{"formula": "monoclinic As2Se3", "sg": "P21/c", "case": "electrons", "xc": "HSE06 + spin-orbit coupling", "S (300 K, doping 1e+18 cm⁻³) [μV/K]": -618, "S (300 K, doping 1e+19 cm⁻³) [μV/K]": -420, "S (300 K, doping 1e+20 cm⁻³) [μV/K]": -227, "S (300 K, doping 1e+21 cm⁻³) [μV/K]": -59}
{"formula": "AgTaS3", "sg": "Cmcm", "case": "holes", "xc": "r2SCAN + spin-orbit coupling", "remark": "The undoped crystal's own electrons and holes change the coefficient by 10 μV/K or more up to 10¹⁹ per cm³ at 300 K, up to 10²⁰ at 600 K and up to 10²⁰ at 900 K, and the second set's often at heavier doping and lower temperature too. Those values hang on the gap, and on giving electrons and holes the same relaxation time. r2SCAN usually makes a gap too narrow. HSE06 gives these bands a gap of 0.41 eV", "S (300 K, doping 1e+18 cm⁻³) [μV/K]": 43, "S (300 K, doping 1e+19 cm⁻³) [μV/K]": 127, "S (300 K, doping 1e+20 cm⁻³) [μV/K]": 79, "S (300 K, doping 1e+21 cm⁻³) [μV/K]": 25}
{"formula": "CaO6SnTi2", "sg": "#38", "case": "n-type conduction", "xc": "r2SCAN + spin-orbit coupling", "S (300 K, doping 1e+18 cm⁻³) [μV/K]": -618, "S (300 K, doping 1e+19 cm⁻³) [μV/K]": -420, "S (300 K, doping 1e+20 cm⁻³) [μV/K]": -228, "S (300 K, doping 1e+21 cm⁻³) [μV/K]": -60}
{"formula": "Ga2S2Se2Zn", "sg": "#5", "case": "holes in the valence band", "xc": "r2SCAN + spin-orbit coupling", "S (300 K, doping 1e+18 cm⁻³) [μV/K]": 495, "S (300 K, doping 1e+19 cm⁻³) [μV/K]": 303, "S (300 K, doping 1e+20 cm⁻³) [μV/K]": 149, "S (300 K, doping 1e+21 cm⁻³) [μV/K]": 78}
{"formula": "Rh3InPbS2", "sg": "R-3m", "case": "electrons", "xc": "r2SCAN + spin-orbit coupling", "remark": "The undoped crystal's own electrons and holes change the coefficient by 10 μV/K or more up to 10²¹ per cm³ at 300 K, up to 10²¹ at 600 K and up to 10²¹ at 900 K, and the second set's often at heavier doping and lower temperature too. Those values hang on the overlap, and on giving electrons and holes the same relaxation time. r2SCAN can close a real gap. HSE06 gives these bands no gap", "S (300 K, doping 1e+18 cm⁻³) [μV/K]": -15, "S (300 K, doping 1e+19 cm⁻³) [μV/K]": -15, "S (300 K, doping 1e+20 cm⁻³) [μV/K]": -16, "S (300 K, doping 1e+21 cm⁻³) [μV/K]": -16}
{"formula": "O4Pb3", "sg": "#55", "case": "n-type conduction", "xc": "r2SCAN + spin-orbit coupling", "S (300 K, doping 1e+18 cm⁻³) [μV/K]": -480, "S (300 K, doping 1e+19 cm⁻³) [μV/K]": -284, "S (300 K, doping 1e+20 cm⁻³) [μV/K]": -116, "S (300 K, doping 1e+21 cm⁻³) [μV/K]": -33}
{"formula": "F6SnTi", "sg": "#15", "case": "holes in the valence band", "xc": "r2SCAN + spin-orbit coupling", "S (300 K, doping 1e+18 cm⁻³) [μV/K]": 632, "S (300 K, doping 1e+19 cm⁻³) [μV/K]": 434, "S (300 K, doping 1e+20 cm⁻³) [μV/K]": 245, "S (300 K, doping 1e+21 cm⁻³) [μV/K]": 91}
{"formula": "PTb", "sg": "#225", "case": "n-type conduction", "xc": "r2SCAN + spin-orbit coupling", "remark": "The undoped crystal's own electrons and holes change the coefficient by 10 μV/K or more up to 10²⁰ per cm³ at 300 K, up to 10²⁰ at 600 K and up to 10²¹ at 900 K, and the second set's often at heavier doping and lower temperature too. Those values hang on the overlap, and on giving electrons and holes the same relaxation time. r2SCAN can close a real gap. In the DFT code and without spin-orbit coupling, HSE06 gives these bands no gap", "S (300 K, doping 1e+18 cm⁻³) [μV/K]": -4, "S (300 K, doping 1e+19 cm⁻³) [μV/K]": -4, "S (300 K, doping 1e+20 cm⁻³) [μV/K]": -6, "S (300 K, doping 1e+21 cm⁻³) [μV/K]": -14}